Calculated properties

Q: What does DFT-LDA give for Bi substituting for Mg in bridgmanite (MgSiO3) [Pnma] (1 in 8)?
A: The computed widest gap near the Fermi level is 4.145 eV and the computed gap between filled and empty levels is 0.000 eV.
Measurements on undoped MgSiO3 (enstatite, Pbca) find a band gap of 8.8 eV (300 K, normal-incidence specular reflectance).

Task: estimate the GGA-PBEsol result for a substitutional Pd impurity at the In site in Ba2InReO6 [Fm-3m] (substituted fraction x = 1/4).
Answer: density of states within about 0.4 eV of the Fermi level 0.350 states/eV per atom, spin polarisation near the Fermi level 37.85 %, net spin moment of the cell 4.982 μB and largest spin moment on one atom 1.058 μB

Task: estimate the rev-vdW-DF2 result for Co3Pt2Al [P4/mmm] (remark: doubtful: it includes the strain energy of another functional's geometry).
Answer: formation energy -0.18 eV per atom

Q: What does HISS give for InGa5N5Sb [P3m1]?
A: The density of states within about 0.4 eV of the Fermi level is 0.069 states/eV per atom.

Q: What does HSE give for the (010) face of La2Ni2Ga [C2/c] (5.5 Å thick film) (remark: doubtful: it includes the strain energy of another functional's geometry)?
A: The surface energy is 0.96 J/m².

Task: estimate the HISS result for a neutral Al vacancy in Sr2FeAlO6 [P4/mmm] (40 atoms per supercell) (remark: doubtful).
Answer: net spin moment of the cell 9.444 μB

Q: What does vdW-DF-cx give for the (110) face of KNa2Sb [Fm-3m] (10.9 Å thick film)?
A: The ionization energy is 2.66 eV.

Q: What does GGA-PBEsol give for the (001) face of VB3 [C2/m] (11.0 Å thick film)?
A: The computed band gap is 0.00 eV.

Task: estimate the HSE result for AlGaS2Se [Cm].
Answer: lattice constant a 12.69 Å, lattice constant b 3.698 Å, lattice constant c 5.431 Å, density 3.452 g/cm³, mean distance to the nearest neighbour 2.305 Å and mean distance from Se to its 2 nearest neighbours 2.316 Å

Task: estimate the r2SCAN+SOC result for a nanosheet of Hf3TaS2Se6 [P2/m] (1L).
Answer: computed band gap 0.00 eV

Q: What does HSE give for BeMg2ZnS4 [C2]?
A: The volume is 19.6 Å³ per atom.

Task: estimate the HSE result for Mg6ZnGa [I4/mmm] (remark: doubtful).
Answer: density of states within about 0.4 eV of the Fermi level 0.331 states/eV per atom

Task: estimate the r²SCAN result for the (001) face of V2Pd3 [Cmcm] (8.7 Å thick film).
Answer: surface energy 1.73 J/m²

Q: What does GAM give for a neutral F vacancy (site 3 of 3) in CsHPtF6 [C2] (vs. pure elements, 36 atoms/cell) (remark: doubtful: it includes the strain energy of another functional's geometry)?
A: The formation energy is 2.09 eV.

Q: What does GGA-PBEsol give for ordered KAl0.5Ga0.5Se2 [C2]?
A: The electron effective mass is 0.26 electron masses.

Task: estimate the GGA-PBEsol result for the (100) face of BaAl2Sn2 [P4/nmm] (7.6 Å thick film).
Answer: surface energy 0.52 J/m²

Task: estimate the HSE result for a neutral N vacancy in Hf4ZrN4 [I4/m] (36-atom cell, from the pure elements) (remark: doubtful: it includes the strain energy of another functional's geometry).
Answer: formation energy 3.47 eV

Q: What does r²SCAN give for a substitutional Zn impurity at the Ag site in Au3AgSn3 [R-3] (substituted fraction x = 1/4)?
A: The lattice constant a is 8.070 Å, the lattice constant c is 17.46 Å, the mean distance from the doped site to its 12 nearest neighbours is 3.067 Å and the change in volume per atom is -0.764 %.

Task: estimate the MS1 result for hexagonal WN [P-6m2].
Answer: density of states within about 0.4 eV of the Fermi level 0.502 states/eV per atom

Task: estimate the HSE result for a neutral Sb vacancy (site 1 of 6) in In3Ga5Sb8 [Pmm2] (32-atom cell).
Answer: computed gap between filled and empty levels 0.000 eV

Task: estimate the r2SCAN+D3(BJ) result for a substitutional Ge impurity at the In site in InGa5S6 [P3m1] (substituted fraction x = 1/4).
Answer: substitution energy 1.73 eV

Q: What does r2SCAN+rVV10 give for Fe3Pt6MnNi2 [C2/m] (remark: not the ground state)?
A: The formation energy is -0.34 eV per atom.

Q: What does r²SCAN give for BaScCuTe3 [P21/m]?
A: The formation energy is -1.36 eV per atom.

Q: What does GGA-PBEsol give for Ca4Al2N [I41/amd]?
A: The density of states within about 0.4 eV of the Fermi level is 0.382 states/eV per atom, the shear modulus (Hill average) is 35.87 GPa, the Young's modulus (Hill average) is 86.54 GPa, the elastic constant C11 is 94.34 GPa, the elastic constant C12 is 32.85 GPa and the elastic constant C13 is 28.66 GPa.

Task: estimate the r²SCAN result for a neutral Mn vacancy in V3Mn [Pm-3n] (32 atoms per supercell).
Answer: mean outward shift of the defect site's first shell of neighbours 0.043 Å and largest shift of a host atom 0.060 Å

Q: What does r²SCAN give for a neutral Pd vacancy (9-fold site) in GdPdIn [P31m] (vs. pure elements, 27 atoms/cell)?
A: The formation energy is 2.13 eV.

Q: What does HSE give for a neutral C vacancy (site 2 of 3) in ordered Zr0.25Ti1.75C [Pm] (vs. pure elements, 36 atoms/cell) (remark: doubtful: it includes the strain energy of another functional's geometry)?
A: The formation energy is 3.21 eV.

Task: estimate the r2SCAN+SOC result for neutral antisite Ta on the Ti sublattice in Ta3WTi2C6 [P-1] (vs. pure elements, 24 atoms/cell) (remark: doubtful: it includes the strain energy of another functional's geometry).
Answer: formation energy 0.78 eV

Task: estimate the HSE result for Ni6Ga8Al [R-3].
Answer: density of states within about 0.4 eV of the Fermi level 0.222 states/eV per atom

Q: What does HSE give for the (100) face of Cu2CdSiS4 [I-42m] (8.1 Å thick film)?
A: The computed band gap is 1.29 eV.
Experiment gives bulk Cu2CdSiS4 (wurtz-stannite, Pmn21) a band gap of 2.45 eV (300 K, indirect).

Q: What does HSE give for Zr substituting for Sr (site 3 of 3) in Sr3CaRu2O9 [P21/c] (1 in 12) (remark: not the ground state; doubtful: it includes the strain energy of another functional's geometry)?
A: The substitution energy is -1.60 eV.

Q: What does PET-OMat-S (machine-learned potential) give for the (010) surface of Ti4TaMn [C2/m] (6.6 Å film)?
A: The surface energy is 1.86 J/m².